Calculated properties

zinc-blende gallium monophosphide (F-43m, cubic), defect pair of silicon on the gallium site and silicon on the gallium site (Si_Ga–Si_Ga), charge +1, spin 1/2, about C2v symmetry, nucleus: P with 2 Si at 2.30 to 2.31 Å and 2 Ga at 2.42 Å, 2.3 Å from the atom with the most spin; r²SCAN on HSE06 geometries (remark: the isotropic part lacks core polarization); isotropic hfcc a(³¹P) 699 MHz; b(³¹P) (A∥ = a + 2b) -22.5 MHz